r2SCAN predicts that the (1 0 1) facet of Sc$_{3}$Pt$_{2}$In [P4/mmm, tetragonal] (film 12.6 angstroms in thickness) has an E$_{surf}$ of 1.51 J m-2.
PBEsol gives Sc$_{2}$Co$_{3}$Al [R$\bar{3}$m, rhombohedral] a calculated E$_{gap}$ of 0.00 eV.
r2SCAN gives a (0001) film of Ni2AgIn2 (about 10 Å thick (on the ordered crystal's own axes), with Pd for the outermost In) a work function of 4.08 eV.
LDA gives a neutral Ni-on-Mo antisite defect (6-fold site) in Mo$_{9}$NiSi$_{6}$ [C2, monoclinic] (32-atom supercell, referenced to the pure elements) (remark: doubtful: it includes the strain energy of another functional's geometry) an energy of formation of -0.61 eV.